{"compound": "Ag3C6CoN6", "space_group": "P-31m", "method": "LDA", "remark": "doubtful: it relaxed to a cell whose proportions differ from the given one's by over 8%", "formation energy [eV/atom]": 0.4}
{"compound": "Cd3Hg3S2Se4", "space_group": "P3m1", "method": "r2SCAN", "formation energy [eV/atom]": -0.5}